First-principles data

silver aluminium telluride (AgAlTe2) in Pmn21, orthorhombic | DFT (r2SCAN) | longest distance from Al to its first shell of neighbours 2.739 Å
Mg3Y6Al2In in Immm, +3% shear strain between [010] and [001] | DFT (r2SCAN) | lowest optical phonon at the zone centre (negative if imaginary) 50.63 cm⁻¹